First-principles data

When ZrSe2I2 (space group C2/m) (+2% (001) biaxial strain) is calculated with r2SCAN+D3(BJ)-ATM, the volume per atom is 34.1 Å³ per atom. When AgCu8 (space group I4/mmm) is calculated with EAM (force field) (remark: without LO-TO splitting), the top zone-centre optical mode is 257 cm^-1.